DFT results

With r²SCAN, we obtain for an O atom (bonded to 2 Ga and 1 Zn; 3.27 Å from the defect) at an O vacancy (charge +2; the missing O was bonded to 1 Ga and 3 Zn; nearest metals Zn at 2.0 Å, Zn at 2.3 Å, Zn at 2.5 Å, Ga at 3.2 Å and Ga at 3.2 Å) in amorphous Ga-Zn oxide (Ga:Zn = 1:1) (remark: such values missed their lab check; a learned potential made the glass; includes a lasting rearrangement of the glass) a C_Q(¹⁷O) of 6.79 MHz and a ηQ of 0.22.

Calculations on an O atom (bonded to 1 Ga and 3 Zn; 3.27 Å from the defect) at interstitial H (charge +1; as a hydroxyl; nearest metals Ga at 2.4 Å, Ga at 2.6 Å, Zn at 2.7 Å, Zn at 2.9 Å and In at 3.2 Å) in low-density amorphous structure of InGaZnO₄ at 4.75 grams per cubic centimetre with HSE06 on r²SCAN geometries (remark: such values missed their lab check; a learned potential made the glass) yield a C_Q(¹⁷O) of -2.23 MHz.

Calculations on an O atom (bonded to 2 Ga and 1 Zn; 3.72 Å from the defect) at an O vacancy holding two H (charge 0; as two H on metals; the missing O was bonded to 3 Ga; nearest metals Ga at 1.9 Å, Ga at 2.0 Å, Ga at 2.4 Å, Ga at 3.3 Å and Ga at 3.4 Å) in amorphous GaZnO_x (Ga/Zn = 2/1) with r²SCAN (remark: such values missed their lab check; a learned potential made the glass) yield a C_Q(¹⁷O) of 6.41 MHz and a ηQ of 0.16.

Calculations on an O atom (bonded to 1 In, 1 Ga and 2 Zn; 2.82 Å from the defect) at an O vacancy (charge +2; the missing O was bonded to 1 In, 1 Ga and 1 Zn; nearest metals In at 2.2 Å, Zn at 2.3 Å, Ga at 2.8 Å, Zn at 3.1 Å and Zn at 3.4 Å) in amorphous In-Ga-Zn oxide (In:Ga:Zn = 1:1:4) with LAK on r²SCAN geometries (remark: such values missed their lab check; a learned potential made the glass) yield a C_Q(¹⁷O) of 3.07 MHz.

With LAK on r²SCAN geometries, we obtain for an O atom (bonded to 2 In and 2 Zn; to 1 In and 3 Zn without the defect; 3.62 Å from the defect) at interstitial H (charge +1; as a hydroxyl; nearest metals In at 2.3 Å, Zn at 2.5 Å, In at 2.6 Å, In at 2.6 Å and In at 2.9 Å) in amorphous InZnO_x (In/Zn = 1/1) (remark: such values missed their lab check; a learned potential made the glass) a C_Q(¹⁷O) of 2.91 MHz.

Calculations on an O atom (bonded to 2 In and 2 Zn; 2.93 Å from the defect) at an O vacancy holding one H (charge +1; as H on metal; the missing O was bonded to 1 In and 3 Zn; nearest metals Zn at 1.8 Å, In at 2.1 Å, Zn at 2.4 Å, Zn at 2.4 Å and In at 3.6 Å) in amorphous In-Ga-Zn-O (In:Ga:Zn = 5:1:6) with LAK on r²SCAN geometries (remark: such values missed their lab check; a learned potential made the glass) yield a C_Q(¹⁷O) of 1.25 MHz.

With HSE06 on r²SCAN geometries, we obtain for an O atom (bonded to 2 In and 1 Zn; 2.74 Å from the defect) at an O vacancy (charge 0; the missing O was bonded to 1 In, 1 Ga and 1 Zn; nearest metals Zn at 1.7 Å, In at 2.0 Å, Ga at 2.6 Å, Zn at 3.2 Å and Ga at 3.6 Å) in amorphous In-Ga-Zn oxide (In:Ga:Zn = 1:3:2) (remark: such values missed their lab check; a learned potential made the glass) a C_Q(¹⁷O) of 4.15 MHz.

Calculations on an O atom (bonded to 1 In and 3 Zn; 2.65 Å from the defect) at interstitial H (charge +1; as a hydroxyl; nearest metals Zn at 2.3 Å, Zn at 2.3 Å, Zn at 2.5 Å, Zn at 2.5 Å and In at 2.6 Å) in amorphous InZnO_x (In/Zn = 1/3) with HSE06 on r²SCAN geometries (remark: such values missed their lab check; a learned potential made the glass) yield a C_Q(¹⁷O) of 3.18 MHz.

With r²SCAN, we obtain for an O atom (bonded to 2 In and 2 Zn at 1.95 to 2.36 Å) in amorphous In-Zn oxide (In:Zn = 1:2) (defect-free, quenched sample 1) (remark: such values missed their lab check; a learned potential made the glass; the sign means little, as η is near 1) a C_Q(¹⁷O) of 1.28 MHz and a ηQ of 0.93.

Calculations on an O atom (bonded to 4 In; 3.14 Å from the defect) at an O vacancy (charge 0; the missing O was bonded to 3 In and 1 Zn; nearest metals In at 1.7 Å, In at 1.9 Å, Zn at 2.2 Å, In at 2.7 Å and In at 3.5 Å) in amorphous In-Ga-Zn-O (In:Ga:Zn = 5:1:3) with HSE06 on r²SCAN geometries (remark: such values missed their lab check; a learned potential made the glass) yield a C_Q(¹⁷O) of 1.22 MHz.

Calculations on an O atom (bonded to 2 In and 2 Ga; 3.28 Å from the defect) at interstitial H (charge -1; as a hydroxyl; nearest metals Ga at 2.4 Å, In at 2.5 Å, In at 2.8 Å, Ga at 2.9 Å and Ga at 3.0 Å) in amorphous InGaO_x (In/Ga = 1/2) with HSE06 on r²SCAN geometries (remark: such values missed their lab check; a learned potential made the glass; it may ionize in a larger cell; metals trap two of the electrons, and in HSE06 such forms are almost never as stable as charge +1) yield a C_Q(¹⁷O) of 1.76 MHz.

With r²SCAN, we obtain for an O atom (neighbours Zn at 1.94 Å (which has 4 O), Zn at 2.02 Å (4 O), In at 2.05 Å (5 O); 2.37 Å from the defect) at interstitial H (charge -1; as H on metal; nearest metals Zn at 1.6 Å, Zn at 1.9 Å, Zn at 2.1 Å, Zn at 2.3 Å and Zn at 3.0 Å) in amorphous In-Ga-Zn oxide (In:Ga:Zn = 2:1:3) (remark: such values missed their lab check; a learned potential made the glass; usually not the lowest form at this charge) a C_Q(¹⁷O) of 3.80 MHz and a ηQ of 0.12.

With HSE06 on r²SCAN geometries, we obtain for an O atom (bonded to 2 In and 1 Ga at 1.82 to 2.12 Å) (the lower in coupling of 2 such) in amorphous In-Ga-Zn oxide (In:Ga:Zn = 3:2:1) (defect-free, quenched sample 1) (remark: such values missed their lab check; a learned potential made the glass) a C_Q(¹⁷O) of 5.71 MHz.

Calculations on an O atom (bonded to 2 Ga and 1 Zn at 1.86 to 2.07 Å) in amorphous In-Ga-Zn-O (In:Ga:Zn = 4:2:3) (defect-free quenched configuration #2) with LAK on r²SCAN geometries (remark: such values missed their lab check; a learned potential made the glass; the sign means little, as η is near 1) yield a C_Q(¹⁷O) of 4.43 MHz.

With HSE06 on r²SCAN geometries, we obtain for an O atom (bonded to 1 In and 2 Zn; 3.61 Å from the defect) at interstitial H (charge -1; as a hydroxyl; nearest metals Zn at 2.4 Å, Zn at 2.4 Å, Zn at 2.5 Å, In at 2.8 Å and In at 2.9 Å) in amorphous In-Ga-Zn oxide (In:Ga:Zn = 3:1:2) (remark: such values missed their lab check; a learned potential made the glass; metals trap two of the electrons, and in HSE06 such forms are almost never as stable as charge +1) a C_Q(¹⁷O) of 2.89 MHz.

Calculations on an O atom (bonded to 4 In; 3.26 Å from the defect) at an O vacancy holding one H (charge +1; as H on metal; the missing O was bonded to 3 In; nearest metals In at 2.0 Å, In at 2.1 Å, In at 2.2 Å, In at 3.7 Å and In at 3.7 Å) in amorphous In-Ga oxide (In:Ga = 3:1) with LAK on r²SCAN geometries (remark: such values missed their lab check; a learned potential made the glass) yield a C_Q(¹⁷O) of 1.88 MHz.